| Formula | Case | Theory | Remark | Result |
|---|---|---|---|---|
| decomposition of adsorbed CC(CF<sub>3</sub>)O to adsorbed CF<sub>3</sub>CO and adsorbed atomic carbon on the Rh(100) surface | - | rev-vdW-DF2 | this method missed its lab check | activation barrier from the adsorbed reactant 0.73 eV |
| dissociation of adsorbed CH<sub>3</sub>CH<sub>2</sub>I into adsorbed CH<sub>2</sub>CH<sub>2</sub>I and H on Cl-precovered Ru(0001) (5.9 Cl atoms per nm²) | supercell area of 1.02 nm² | rev-vdW-DF2 | this method missed its lab check on clean surfaces' barriers; the barrier may be too high, as the path starts above the reactants' lowest state | activation barrier from the adsorbed reactant 1.09 eV; reverse activation barrier from the separately adsorbed products 0.56 eV |
| surface reaction SiCl<sub>4</sub>_ad → SiCl<sub>3</sub>_ad + Cl_ad on Si-terminated CoSi<sub>2</sub>(111) in the presence of 5.4 coadsorbed Co per nm² | supercell area of 1.12 nm² | r2SCAN+rVV10//rev-vdW-DF2 | the same calculation in rev-vdW-DF2 missed its lab check on clean surfaces' barriers; may include the slab's own magnetism; the program warned about an electronic state; the saddle is mainly another motion than the bond's breaking | activation barrier from the adsorbed reactant 0.23 eV; energy of the transition state relative to the gas-phase reactant -0.74 eV |
| the reaction CHCCHCHC* → CCHCHC* + CH* on Al-terminated Ni2Al3(10-11) | - | rev-vdW-DF2 | this method missed its lab check | activation barrier from the adsorbed reactant 1.36 eV |
| reaction Ir(CH2CHCHCH2)(Cp)* → Ir(cyclo[CCHCHCHCH])(CH2CHCHCH2)* + H* on Ir(211) precovered with 1.6 (Cp) per nm² | supercell area of 1.82 nm² | rev-vdW-DF2 | this method missed its lab check on clean surfaces' barriers; the barrier may be too high, as the path starts above the reactants' lowest state | activation barrier from the adsorbed reactant 0.82 eV; energy of the transition state relative to the gas-phase reactant -2.98 eV; energy of the transition state less that on the clean surface, both relative to the gas 1.18 eV |
| reaction AlH2(iPr-amd)* → AlH(iPr-amd)* + H* on Al/Cu-terminated η2-CuAl(001) (axes b < c < a) | iPr-amd: N,N'-diisopropylacetamidinate | optB88-vdW//rev-vdW-DF2 | the same calculation in rev-vdW-DF2 missed its lab check | activation barrier from the adsorbed reactant 0.99 eV; energy of the transition state relative to the gas-phase reactant -1.23 eV |
| reaction Al(C2H5)2(hfac)* → Al(C2H5)2* + hfac* on Al/Cu-terminated θ-CuAl2(101) | hfac: hexafluoroacetylacetonate | optB88-vdW//rev-vdW-DF2 | the same calculation in rev-vdW-DF2 missed its lab check; the path may rise further; only an estimate, as no saddle converged | activation barrier from the adsorbed reactant 0.99 eV; energy of the transition state relative to the gas-phase reactant -1.07 eV |
| the reaction CH2CH* → CH2C* + H* on Al-terminated NiAl(100) | - | rev-vdW-DF2 | this method missed its lab check | activation barrier from the adsorbed reactant 1.43 eV |
| reaction Ti(CH3CH(CH3)O)* → Ti(CH3C(CH3)O)* + H* on Si/Ti-terminated C54-TiSi2(131) (axes a < b < c) | - | optB88-vdW//rev-vdW-DF2 | the same calculation in rev-vdW-DF2 missed its lab check | activation barrier from the adsorbed reactant 1.01 eV |
| the reaction CHC* → C2* + H* on Al/Ru-terminated RuAl(110) | - | r2SCAN+rVV10//rev-vdW-DF2 | the same calculation in rev-vdW-DF2 missed its lab check; the slab's lower magnetic state isn't used | activation barrier from the adsorbed reactant 1.20 eV |
| reaction Si2H6* → 2 SiH3* on Ni-terminated δ-Ni2Si(100) (axes b < a < c) precovered with 2.9 PF3 per nm² | supercell area of 1.05 nm² | rev-vdW-DF2 | this method missed its lab check on clean surfaces' barriers; the layer rearranges into a higher form than its reference, and a lower one may exist; it may split as it lands; the barrier may be too high, as the path starts above the reactants' lowest state; the saddle has no imaginary mode on a rigid slab; the barrier may be too low, as DFT didn't follow the whole path; an earlier saddle may be higher | activation barrier from the adsorbed reactant 0.88 eV |
| reaction Al(CH<sub>3</sub>CH(CH<sub>2</sub>)CH<sub>3</sub>)3Br* → Al(CH<sub>3</sub>CH(CH<sub>2</sub>)CH<sub>3</sub>)2Br* + CH<sub>3</sub>CH(CH<sub>2</sub>)CH<sub>3</sub>* on Al-terminated D023-ZrAl<sub>3</sub>(110) | - | rev-vdW-DF2 | this method missed its lab check; only an estimate, as no saddle converged | activation barrier from the adsorbed reactant 0.30 eV |